DFT results

crystal	case	method	remark	free-surface segregation energy from a substitutional site in bulk NiAl (negative if bound) (solute on the NiAl fracture surface) [eV]
Ti_Ni at the CSL interface between NiAl(110) and bcc Ta(110)	one solute atom per 0.70 nm², matched at 2:3 surface cells, rotated by 0°, Ta strained by 0.1% and 0.1%	r²SCAN	not checked against measurements; an idealized interface, with no sites tried inside the Ta; the conductor would break within itself first	-0.95
Co substituting for Al at the coincidence interface of NiAl(110) with Si-terminated 3C-SiC(111)	one solute atom per 1.16 nm², matched at 10:14 surface cells, rotated by 10.9°, SiC strained by 1.4% and -0.6%	r²SCAN	not checked against measurements; an idealized interface, with no sites tried inside the SiC	-0.03
substitutional P on the Al sublattice at the NiAl(110)/N-terminated wurtzite AlN(000-1) coincidence interface	one solute atom per 0.93 nm², matched at 8:11 surface cells, rotated by 12.4°, AlN strained by 3.7% and -2.7%	r²SCAN	not checked against measurements; an idealized interface, with no sites tried inside the AlN; the conductor would break within itself first	-1.89